Computed values

Formula	Symmetry	Case	Method	Remark	Result
NbWSe3Te	No. 156	-	rVV10	-	formation energy -0.5 eV/atom
NaLaIn2Cl6	No. 146	-	GW (G₀W₀@r2SCAN)	-	calculated band gap 6.6 eV
In2S2Se	I41md	-	PET-OMAD-S (machine-learned potential)	-	elastic constant C44 12.16 GPa; highest zone-centre vibration of the computed cell 336.2 cm⁻¹; Poisson's ratio (Hill average) 0.253; longitudinal speed of sound in a polycrystal 2.859 km/s; transverse speed of sound in a polycrystal 1.644 km/s; elastic Debye temperature 174.0 K
LaMgPd2Zn	I-4m2	-	PET-MAD-S 1.6 (machine-learned potential)	-	lowest optical phonon at the zone centre (negative if imaginary) 85.99 cm⁻¹
MgHg4STe4	No. 44	-3% uniaxial strain along [001], other dimensions held	DFT-HSE06	-	calculated band gap 0.4 eV
ordered ZnS0.75Se0.25	No. 139	-	DFT-HSE06	doubtful	calculated band gap 0.4 eV
NaRhS2	P-3m1	-	DFT-PBEsol	-	electron effective mass 0.35 m_e
Ag2ZnSiTe4	No. 121	-	r2SCAN+D3(BJ)	doubtful: it includes the strain energy of another functional's geometry	formation energy -0.2 eV/atom
LaCuO3	R-3c	-1.5% biaxial strain in the (10-10) plane, other dimensions held	SCAN	-	density of states within about 0.2 eV of the Fermi level 0.248 states/eV per atom
Mg2BN2I	No. 15	-	PBEsol+SOC	-	lowest optical phonon at the zone centre (negative if imaginary) 56.25 cm⁻¹
HfV3P2	No. 107	-1.5% biaxial strain in the (110) plane	PET-OMAD-S (machine-learned potential)	-	lowest optical phonon at the zone centre (negative if imaginary) 125.1 cm⁻¹
IrAg7	No. 225	-	DFT (LDA)	-	density of states within about 0.2 eV of the Fermi level 0.401 states/eV per atom
Na2LaTlI6	No. 146	at 3 GPa	DFT-r2SCAN	-	lowest optical phonon at the zone centre (negative if imaginary) 25.85 cm⁻¹; mean electronic relative permittivity 4.257; long-wavelength refractive index (mean over directions) 2.063; birefringence (extraordinary less ordinary index) -0.019
Y2Pt2Sn	No. 71	-	MACE-MPA-0 (machine-learned potential)	without LO-TO splitting	highest zone-center phonon 165 cm-1
Ca6Se3O2	No. 12	+1% biaxial strain in the (001) plane	DFT (LDA)	-	volume 22 Å³/atom
ordered InSe0.75S0.25	No. 160	-	DFT (LDA)	-	hole mass (harmonic mean over directions) 0.112 m_e; shear modulus (Hill average) 16.38 GPa; Young's modulus (Hill average) 41.69 GPa; elastic constant C11 75.17 GPa; elastic constant C12 24.76 GPa
PbSb2O6-type manganese antimonate	-	-	rMS-RPBEl	-	formation energy -1.3 eV/atom
MnPdNi2	P4/mmm	-	r2SCAN+rVV10	-	magnetic moment 1.4 μB/atom
Zn3In2O6	No. 160	-1.5% biaxial strain in the (0001) plane	DFT-HSE06	-	volume 13 Å³/atom
Nb2MoPd	No. 123	-	DFT-r2SCAN	-	density 9.665 g/cm³; mean distance to the nearest neighbour 2.767 Å; lattice constant a 3.254 Å; lattice constant c 6.298 Å; mean distance from the Nb site to its 14 nearest neighbours 2.973 Å
RbMgCsF4	No. 107	-	r2SCAN+D3(BJ)	-	static dielectric constant 6
ordered Bi2Te0.5Se2.5	No. 8	-	DFT (LDA)	-	formation energy -0.3 eV/atom
LuCu4In	No. 216	-	SevenNet-0 (machine-learned potential)	-	lowest optical phonon at the zone centre (negative if imaginary) 94.28 cm⁻¹
CsScS2	No. 194	-	HISS	-	calculated band gap 3.1 eV